Ni_Si substitution at the CSL Σ5 (310)[001] symmetric tilt boundary in CaF2-structured CoSi₂, solute on the Si site 2.0 Å away from the interface plane, boundary area of 0.89 nm² per solute atom by r2SCAN (remark: not checked against measurements) -> segregation energy from a substitutional site in bulk CoSi2 (negative if bound) -0.50 eV
Si(100)-(2×1), with one NH2 and one H on each dimer, and every NH2 on the same side of the row, band of the antisymmetric N-H stretch of NH2 bonded to Si (2 modes per cell) at the reacting site after the step N-H* + HfCl4 → N-HfCl3* + HCl, 1.2 nm² cell by r2SCAN+rVV10 (remark: not checked against measurements; the product may have lower forms) -> infrared intensity (per cell, field normal to the surface) 3.2 km/mol
SnSSe/GaSe van der Waals bilayer in AbbA CaB stacking, upper SnSSe layer with Se facing GaSe, S facing vacuum and Sn in between, sites labeled bottom to top, uppercase for anions and lowercase for cations, strained to the same lattice parameter by rev-vdW-DF2 (remark: not checked against measurements; sensitive to the choice of valence shells) -> energy relative to AbbA BcA stacking 3.25 meV per unit cell, interlayer spacing between the facing atomic planes 3.146 Å
rutile TiO₂, Fe(Ti), spin magnetic moments of 4 and 5 μB in charge states 0 and -1, respectively by DD-r2SCAN (remark: depends on the cell's size; such values missed their lab check) -> effective phonon energy (charge 0, along the 0/-1 configuration coordinate) 37 meV, relaxation energy (charge -1, from the geometry of charge 0) 1.28 eV, Huang Rhys factor (charge -1, from the geometry of charge 0) 29, effective phonon energy (charge -1, along the 0/-1 configuration coordinate) 39 meV, emission width at 0 K (electron capture at charge 0) 0.61 eV
gas-phase proton-transfer reaction WOCl₃I + HI → WOCl₂I₂ + HCl by transition-state theory with Eckart tunneling on CCSD(T)//ωB97X-D3(BJ) (remark: the same calculation in ωB97M-V missed its lab check on rates; its basis overbinds saddles with such heavy atoms, so the barrier is probably too low) -> log10 of the rate constant in cm³ molecule⁻¹ s⁻¹ (100 °C, high-pressure limit) -20.1, log10 of the rate constant in cm³ molecule⁻¹ s⁻¹ (200 °C, high-pressure limit) -18.8, log10 of the rate constant in cm³ molecule⁻¹ s⁻¹ (300 °C, high-pressure limit) -17.9, log10 of the rate constant in cm³ molecule⁻¹ s⁻¹ (400 °C, high-pressure limit) -17.3
slab model of the monoclinic HfO₂ (1̄11) surface (P21/c, free-standing, 6 cation layers), with 2 H2O taken up on each face, doped with 1 Al for Hf and 1 interstitial H per 44 Å² cell, dopants in the second cation layer by r2SCAN on r2SCAN+rVV10 geometries (remark: not checked against measurements) -> solution energy (taking up corundum and H2O and giving off monoclinic HfO2) 1.009 eV per Al
alpha-gallium mononitride, substitutional technetium impurity at the gallium site, charge +2, spin 1, about C3v symmetry, nucleus: Ga with 4 N at 1.94 to 1.96 Å, 5.53 Å from the atom with the most spin, mean of 3 alike by HSE06 -> quadrupole coupling eQVzz/h of ⁶⁹Ga 5.90 MHz, field-gradient asymmetry η 0.66, net spin on the atom (in its Voronoi cell) 0.000 electrons
γ-InSe (R3m) with P on 6.25% of the Se sites (1.1×10²¹ cm⁻³), bulk layered crystal, periodic array of neutral dopants, site beside 3 In (in its layer's lower half, along z), at the undoped r2SCAN+rVV10 lattice, site symmetry 3m, no spin-orbit coupling by TASK on r2SCAN+rVV10 geometries (remark: not checked against measurements; another form is close in energy, and other methods may prefer it) -> shift of the valence band edge on doping (aligned at the host's cores) 0.251 eV, spectral weight kept by the valence band edge 91 %, share of the valence band edge on P 11 %, shift of the conduction band edge on doping (aligned at the host's cores) 0.091 eV, spectral weight kept by the conduction band edge 94 %, share of the conduction band edge on P 1.5 %